amorphous In-Ga-Zn-O (In:Ga:Zn = 3:2:1), O atom (neighbours Ga at 1.89 Å (which has 4 O), In at 2.25 Å (5 O), In at 2.35 Å (6 O), In at 2.36 Å (5 O); 2.48 Å from the defect) at an O vacancy holding one H (charge +1; as H on metal; the missing O was bonded to 4 In; nearest metals In at 2.0 Å, In at 2.2 Å, In at 2.2 Å, In at 2.3 Å and Ga at 3.3 Å)
functional: LAK on r2SCAN geometries
remark: such values missed their lab check; a learned potential made the glass
¹⁷O quadrupolar coupling constant C_Q: -2.34 MHz
EFG asymmetry parameter η: 0.59

three-N-backbonded Si dangling bond plus SH near the interface between Si3N4 and the polar faces of GaN, 5.1 Å into the amorphous Si3N4 from interface 2, the N face, (000-1), of GaN against Si3N4
functional: HSE06 hybrid DFT
remark: one site in one model; a lower structure may be missing; the passivant also bonds to other atoms; its rebonding leaves an atom further out short of a bond; its depth differs with its charge; this method missed its lab check
E(+2/0) − EV, with EV of GaN: 1.84 eV

diffusion of the pair of substitutional Cl and a vacancy on Ru sites along the Σ3 (111)[1-10] symmetric tilt grain boundary in CsCl-type RuAl
functional: r2SCAN meta-GGA
remark: not checked against measurements; may depend on the cell's width
migration energy barrier in the [1-10] direction: 2.95 eV
migration energy barrier in the [11-2] direction: 2.95 eV
migration barrier along the easiest direction, referenced to bulk: 0.66 eV
migration barrier in the easiest direction minus the bulk's, plus the segregation energy: -2.47 eV

amorphous In-Ga-Zn-O (In:Ga:Zn = 3:1:1), O atom (bonded to 2 In and 2 Ga; 3.50 Å from the defect) at an O vacancy (charge +2; the missing O was bonded to 2 In and 2 Zn; nearest metals In at 2.0 Å, In at 2.2 Å, Zn at 2.6 Å, Zn at 2.9 Å and Zn at 3.1 Å)
functional: r2SCAN meta-GGA
remark: such values missed their lab check; a learned potential made the glass; includes a lasting rearrangement of the glass; the sign means little, as η is near 1
¹⁷O quadrupolar coupling constant C_Q: 1.81 MHz
EFG asymmetry parameter η: 0.91

insertion channel of the gas-phase GeH2 + SiH2I2 reaction leading to GeH2ISiH2I
functional: PBE0-D3(BJ)//ωB97X-D3(BJ)
ΔrH(298 K): -197.4 kJ/mol

hexagonal SiC (silicon carbide) (P63mc, No. 186), O_i at the Si core of the vacancy-type Frank partial, 4H polytype, Burgers vector 1/4[0001], line along ⟨11-20⟩, fault plane (0001), lowest core structure found, one defect per 12.3 Å of line
functional: r2SCAN meta-GGA
remark: not checked against measurements
+2/0 charge-state transition energy at the dislocation core, referenced to the bulk valence band edge: 0.75 eV
(0/-2) transition level above the bulk valence band maximum for the defect in bulk material: 2.03 eV

orthorhombic antipolar Hf0.5Zr0.5O2 (space group No. 61, Pbca) containing lanthanum on 6.25% and tungsten on 3.12% of its cation sites, stress-free, one quasi-random Zr15Hf14La2WO64 cell
functional: r2SCAN meta-GGA
remark: not checked against measurements
shortest axis of the pseudocubic unit cell: 5.067 Å
bpc (apc ≤ bpc ≤ cpc): 5.119 Å
longest pseudocubic lattice parameter: 5.273 Å

aqueous half-reaction [TeO2(OH)4]²⁻ + 2 H⁺ + 2 e⁻ → [TeO3]²⁻ + 3 H2O
functional: ωB97M-V/C-PCM//B3LYP-D4 with no outer waters
remark: the same calculation in ωB97M-V/SMD missed its lab check
standard potential E° vs. SHE: 0.83 V

amorphous In-Zn oxide (In:Zn = 1:2), O atom (bonded to 2 In and 2 Zn; 3.24 Å from the defect) at an O vacancy holding two H (charge 0; as two H on metals; the missing O was bonded to 2 In and 2 Zn; nearest metals Zn at 1.9 Å, In at 2.4 Å, Zn at 2.6 Å, In at 2.8 Å and Zn at 3.0 Å)
functional: r2SCAN meta-GGA
remark: such values missed their lab check; a learned potential made the glass
¹⁷O quadrupolar coupling constant C_Q: 1.93 MHz
EFG asymmetry parameter η: 0.30

amorphous InGaO_x (In/Ga = 1/1), O atom (bonded to 1 In and 2 Ga at 1.83 to 2.05 Å), defect-free, quenched sample 8
functional: HSE06 on r2SCAN geometries
remark: such values missed their lab check; a learned potential made the glass
¹⁷O quadrupolar coupling constant C_Q: 4.75 MHz

reaction CCHCHCHC* → CHCHCHC* + C* on Al/Cu-terminated θ-CuAl2(101)
functional: rev-vdW-DF2
remark: this method missed its lab check; the surface itself rearranges
activation barrier relative to the adsorbed reactant: 1.24 eV

amorphous InGaZnO4 with 6.9 OH per nm², band of the bend of OH bonded to Ga (the higher in wavenumber of 2 such; one mode per cell) at the reacting site before the step O-H* + WF6 → O-WF5* + HF, 1.2 nm² cell
functional: r2SCAN+rVV10
remark: not checked against measurements; one small patch, and a learned potential made the glass
infrared intensity per cell for polarization perpendicular to the surface: 19 km/mol